At the r2SCAN+rVV10 level, Ag2GaBS4 (I-4, #82) shows a formation enthalpy of -0.48 eV per atom.